DFT results

Task: estimate the WC result for WNbTe₄ (No. 187) (remark: doubtful).
Answer: N(E) within ~0.4 eV of EF 0.464 states/eV per atom

Q: What does PBEsol give for Ti substituting for Nb in Ta2NbC3 (P-3m1) (1 in 4)?
A: The ΔE_sub is -0.8 eV.

Q: What does PBE give for the (001) surface of RuNiSi2 (P21) (4.6 Å film) (remark: doubtful: it includes the strain energy of another functional's geometry)?
A: The surface energy γ is 1.8 J/m².

Q: What does r2SCAN+rVV10 give for ordered Sn₀.₅Ge₀.₅O (No. 129)?
A: The calculated largest energy gap near the Fermi level is 0.896 eV and the calculated ε(lowest unoccupied) − ε(highest occupied) is 0.896 eV.

Task: estimate the r2SCAN result for Cl substituting for C in TiMoC2 (R-3m) (1 in 14) (remark: doubtful).
Answer: ΔE_sub 1.2 eV

Q: What does PBE give for a (100)-oriented slab of NiTiSi₂ (thickness t ≈ 8 Å (ordered-cell indices), Hf substitution at the outermost Ti sites)?
A: The workfunction is 4.0 eV.

Task: estimate the PET-MAD-S 1.6 (machine-learned potential) result for PtCuAl4 (I422).
Answer: E_form -0.5 eV atom⁻¹

Q: What does PBE give for Hf₅CN₄ (No. 87)?
A: The N(E) within ~0.2 eV of EF is 0.273 states/eV per atom.